Simulation summary

Compound & System & Functional & Remark & Normal stress at 15% strain [GPa] \\
\hline
Σ5 (210)[001] symmetric tilt boundary in fcc Cu containing interstitial C & C at one atom per 0.14 nm² of GB, loading along the GB normal at 0 K, no Poisson relaxation, 30-site bicrystal cell, narrowest dimension 3.6 Å, GB separation 12 Å, strain from clean bicrystal length L_0, σ > 0 in tension & RPBE & not fully relaxed & 8.9 \\